Simulation summary

1. Bi2FePd3O8 [P-1]: r²SCAN+U mean vibrational frequency 322 cm⁻¹, Debye temperature from the first moment of the phonon density of states 617 K, widest phononic band gap 24 cm⁻¹, vibrational zero-point energy 59.8 meV per atom, cV(298 K) 0.302 kJ/(kg K)
2. CoIn5La [P4/mmm]: r²SCAN lanthanum phonon band centre 121 cm⁻¹, cobalt phonon band centre 156 cm⁻¹, indium phonon band centre 100 cm⁻¹
3. B3Cr5 [I4/mcm]: r²SCAN chromium phonon band centre 276 cm⁻¹, boron phonon band centre 594 cm⁻¹
4. B2 AgSc: r²SCAN scandium phonon band centre 172 cm⁻¹, silver phonon band centre 77 cm⁻¹
5. S3Ti [P21/m]: r²SCAN+rVV10 titanium phonon band centre 259 cm⁻¹, sulfur phonon band centre 256 cm⁻¹
6. KO12P3Sn2 [R-3]: r²SCAN potassium phonon band centre 116 cm⁻¹, tin phonon band centre 215 cm⁻¹, phosphorus phonon band centre 657 cm⁻¹, oxygen phonon band centre 515 cm⁻¹
7. Li2NaO4P [Pnma]: r²SCAN sodium phonon band centre 194 cm⁻¹, lithium phonon band centre 429 cm⁻¹, phosphorus phonon band centre 642 cm⁻¹, oxygen phonon band centre 500 cm⁻¹
8. BFeTa [P-62m]: r²SCAN tantalum phonon band centre 161 cm⁻¹, iron phonon band centre 262 cm⁻¹, boron phonon band centre 536 cm⁻¹
9. Ca2CuO6Ru [P21/c]: r²SCAN calcium phonon band centre 217 cm⁻¹, copper phonon band centre 222 cm⁻¹, ruthenium phonon band centre 240 cm⁻¹, oxygen phonon band centre 398 cm⁻¹
10. F6FeRh [R-3]: r²SCAN+U iron phonon band centre 272 cm⁻¹, rhodium phonon band centre 260 cm⁻¹, fluorine phonon band centre 328 cm⁻¹
11. F6TiV [R-3]: r²SCAN+U titanium phonon band centre 363 cm⁻¹, vanadium phonon band centre 274 cm⁻¹, fluorine phonon band centre 293 cm⁻¹
12. GeSi3Ti2 [C2221]: r²SCAN titanium phonon band centre 270 cm⁻¹, germanium phonon band centre 173 cm⁻¹, silicon phonon band centre 272 cm⁻¹